- BaTi4O9 (BT4) [Pmmn], neutral Ti monovacancy (V_{Ti}), Ti-rich: DFT (r2SCAN) E_f 12.15 eV
- HfTi3N [Pmn21], neutral N monovacancy (V_{N}), N-rich: DFT (r2SCAN) E_f 4.48 eV
- Sr2InGe [P21/m], neutral In monovacancy (V_{In}), In-rich: DFT (r2SCAN) E_f 1.51 eV
- SmAg3Se3 [R-3], neutral Ag monovacancy (V_{Ag}), Ag-rich: r²SCAN+rVV10 E_f 0.70 eV
- Mg2GeSe4 [I-42m], neutral Se monovacancy (V_{Se}), Se-rich: r²SCAN+rVV10 E_f 2.32 eV
- Na4Ge2Te5 [P-1], neutral Te vacancy, Te-rich: r²SCAN+rVV10 E_f 1.18 eV
- BaPtSn [Pnma], neutral Ba vacancy, Ba-rich: DFT (r2SCAN) E_f 2.26 eV
- InGaTe3 [Cc], neutral Te monovacancy (V_{Te}), Te-rich: r²SCAN+rVV10 E_f 1.23 eV
- Li5Cu2Ni3O10 [P-1], neutral O monovacancy (V_{O}), O-rich: DFT (r2SCAN) E_f 1.53 eV
- kotoite-type manganese orthoborate, neutral Mn monovacancy (V_{Mn}), Mn-rich: r²SCAN+U E_f 3.49 eV
- VCr2C2 [Cmcm], neutral C monovacancy (v_{C}), C-rich: DFT (r2SCAN) E_f 1.01 eV
- ZnBeTe2 [P-4m2], neutral Zn vacancy, Zn-rich: DFT (r2SCAN) E_f 2.54 eV
- TlAgTe [Pnma], neutral Tl vacancy, Tl-rich: r²SCAN+rVV10 E_f 1.01 eV
- Bi2Ge3Te6 [R3m], neutral Ge monovacancy (V_{Ge}), Ge-rich: r²SCAN+rVV10 E_f -0.16 eV
- BiMg2O2(PO4) [Cmcm], neutral O monovacancy (V_{O}), O-rich: DFT (r2SCAN) E_f 4.58 eV
- Mo6AlGe [P-4m2], neutral Mo monovacancy (V_{Mo}), Mo-rich: DFT (r2SCAN) E_f 2.10 eV